Computed values

We ran hybrid DFT (HSE06) on vanadium (V, which isn't a vacancy) on B's site in BN in F-43m (charge 0, spin 1, about Td symmetry, nucleus: B with 4 N at 1.56 to 1.57 Å, 4.42 Å from the atom with the most spin, mean of 12 alike) (remark: in a test radical the isotropic part was over 25% off the all-electron value) and found that its smallest-magnitude ¹¹B A-tensor principal component is -0.27 MHz, its principal ¹¹B hyperfine coupling constant with the second-largest absolute value is -0.32 MHz, its boron-11 HFC principal value (largest in magnitude) is 0.53 MHz and its core-polarization correction to the ¹¹B Fermi-contact hyperfine coupling is 0.00 MHz.